DFT results

We ran SevenNet-l3i5 (machine-learned potential) on Nb4Ga2GeC (P-3m1) (remark: doubtful: it relaxed to a cell whose proportions differ from the given one's by over 8%) and found that its lowest optical phonon at the zone centre (negative if imaginary) is 68.23 cm⁻¹. We ran PBEsol+U on TlCrIO6 (C2) (spins 120° spiral) and found that its magnetic moment is 0.00 μB/atom. We ran EAM (force field) on A15 Zr3Au (-2% biaxial strain in the (110) plane) and found that its energy relative to the unstrained cell is 4.669 meV/atom and its mean in-plane stress, positive in tension is -1.690 GPa. We ran rVV10 on Sr4PdCuZn2 (P-6m2) and found that its density is 4.083 g/cm³, its mean distance to the nearest neighbour is 2.925 Å, its lattice constant a is 4.451 Å, its lattice constant c is 15.43 Å and its mean distance from the Sr site to its 6 nearest neighbours is 3.280 Å. We ran PBEsol on Co2NiSn (P4/mmm) (remark: doubtful: it relaxed to a cell whose proportions differ from the given one's by over 8%) and found that its formation energy is 0.01 eV/atom. We ran PBEsol on CsMg4PAs2 (P4/mmm) and found that its elastic constant C13 is 10.92 GPa, its elastic constant C33 is 41.39 GPa, its elastic constant C44 is 12.45 GPa, its Poisson's ratio (Hill average) is 0.216, its longitudinal speed of sound in a polycrystal is 4.152 km/s and its transverse speed of sound in a polycrystal is 2.498 km/s. When C10HgMn2O10 (P-1) (+4.5% biaxial strain in the (010) plane, other dimensions held) is calculated with GW (G0W0 from r²SCAN), the calculated smallest direct gap is 4.623 eV. When In2GaAs3 (C2/m) (+2% biaxial strain in the (001) plane) is calculated with SevenNet-0 (machine-learned potential) (remark: doubtful: this method may have relaxed the cell to another structure than the given one), the volume is 23.8 Å³/atom. We ran r²SCAN on Sn2Si5C (I-4) (+3.6% biaxial strain in the (001) plane) and found that its lattice constant a is 5.680 Å, its lattice constant c is 10.21 Å, its density is 3.930 g/cm³, its mean distance to the nearest neighbour is 2.185 Å, its shortest distance from Si to its first shell of neighbours is 1.961 Å and its longest distance from Si to its first shell of neighbours is 2.382 Å. When chromium monosulfide (P63/mmc) is calculated with HSE12s (remark: not the ground state), the largest spin moment on one atom is 3.465 μB. As measured, CrS (C2/c) has an ordered moment of 3.4 μB (for Cr, 77 K). We ran PBEsol on a sheet of Sb4SSeTe4 (remark: doubtful) and found that its electron affinity is 4.10 eV. We ran HSE06 on alpha-magnesium pyrovanadate (-2% uniaxial strain along [010]) and found that its calculated band gap is 4.92 eV. We ran HSE06 on MoRh2 (I4/mmm) and found that its elastic Debye temperature is 489.1 K. We ran HSE06 on Ca2IrGaO6 (C2/m) (-0.75% biaxial strain in the (010) plane) and found that its largest spin moment on one atom is 1.226 μB. We ran BEEF-vdW on AuCu2Hg (I-4m2) and found that its formation energy is 0.15 eV/atom. We ran rSCAN on Hf3Si4C2Ge5 (R3m) and found that its calculated band gap is 0.00 eV.